Calculated properties

crystal	space group	system	theory	result
CoSc2O	R-3m	-2% uniaxial strain along [0001]	r²SCAN	lattice constant a 3.124 Å; lattice constant c 19.07 Å; density 5.096 g/cm³; mean distance to the nearest neighbour 2.335 Å; shortest distance from Sc to its first shell of neighbours 2.259 Å; longest distance from Sc to its first shell of neighbours 2.259 Å
PbSn2Mg2Te5	I4mm	+3% uniaxial strain along [110]	HSE	lattice constant a 4.503 Å; lattice constant c 30.78 Å; density 6.023 g/cm³; mean distance to the nearest neighbour 2.983 Å; shortest distance from Pb to its first shell of neighbours 3.135 Å; longest distance from Pb to its first shell of neighbours 3.235 Å
Co4CuSe8	F-43m	+1% biaxial strain in the (111) plane	r²SCAN	lattice constant a 9.909 Å; density 6.359 g/cm³; mean distance to the nearest neighbour 2.346 Å; shortest distance from Se to its first shell of neighbours 2.340 Å; longest distance from Se to its first shell of neighbours 2.399 Å; strain normal to the (111) plane -1.051 %
Fe4Co4PtNi	Amm2	at 15 GPa	GGA-PBEsol	lattice constant a 3.461 Å; lattice constant b 3.501 Å; lattice constant c 17.34 Å; density 11.27 g/cm³; mean distance to the nearest neighbour 2.417 Å; shortest distance from Fe to its first shell of neighbours 2.389 Å
MnPd5	Amm2	+1.5% uniaxial strain along [100]	GGA-PBEsol	lattice constant a 4.537 Å; lattice constant b 8.142 Å; lattice constant c 4.718 Å; density 11.19 g/cm³; mean distance to the nearest neighbour 2.708 Å; shortest distance from Pd to its first shell of neighbours 2.703 Å
CoVO3F	Cmc2_1	-	PBE+U	lattice constant a 6.191 Å; lattice constant b 7.228 Å; lattice constant c 5.953 Å
Al8N2P4SbAs	Amm2	-	r²SCAN	lattice constant a 7.644 Å; lattice constant b 7.468 Å; lattice constant c 10.37 Å; density 3.166 g/cm³; mean distance to the nearest neighbour 2.165 Å; shortest distance from P to its first shell of neighbours 2.337 Å
MoIr	Pnma	-	r²SCAN	lattice constant a 9.615 Å; lattice constant b 4.427 Å; lattice constant c 5.568 Å; density 16.15 g/cm³; mean distance to the nearest neighbour 2.714 Å; shortest distance from Ir to its first shell of neighbours 2.707 Å